InAl2BP4 (11-20) (P3m1) (9.4-Å-thick slab) was studied in LDA (remark: doubtful: it includes the strain energy of another functional's geometry), where its surface formation energy equals 0.5 J/m^2.
SrSnP (1 0 0) (P4/nmm) (4.3-Å-thick slab) was studied in revPBE (remark: doubtful: it includes the strain energy of another functional's geometry), where its surface formation energy equals 0.6 J/m^2.
The (001) surface of ZrTi4N5 (I4/m) (4.3 Å film) was studied in r2SCAN (remark: doubtful: it includes the strain energy of another functional's geometry), where its surface formation energy equals 1.4 J/m^2.
InSb-I (1 1 0) (13.9-Å-thick slab) was studied in r2SCAN, where its surface formation energy equals 0.4 J/m^2.